DFT results

HSE06-D3(BJ)//r²SCAN+rVV10 run on amorphous HfO₂ with 6.7×10¹⁴ OH/cm², reaction O-[C3H9Si]* + Y(MeCp)3 → O-Y(MeCp)2* + [C3H9Si]MeCp (Y(MeCp)3 = tris(methylcyclopentadienyl)yttrium) at a full inhibitor layer of (dimethylamino)trimethylsilane (bound by SiMe3(NMe2) + H* → SiC3H9* + C2H7N; 2.5 per nm²), less one molecule per cell,, 1.19 nm² cell (remark: not checked against measurements; one patch of a glass that a learned potential made) finished: reaction energy (from the separated reactants to the adsorbed products) = 0.15 eV, reaction energy (from the separated reactants to the separated products) = 0.94 eV